Calculated properties

compound & symmetry & system & functional & DOS within ~0.2 eV of E$_F$ [states/eV per atom] \\
\hline
TiVTa$_2$Si$_4$ & Pmm2, no. 25 & +4.5% shear, axes [010] and [001] & WC & 0.479 \\